Simulation summary

MgB2Se4 (space group I4/m); PBEsol; static dielectric constant 12.3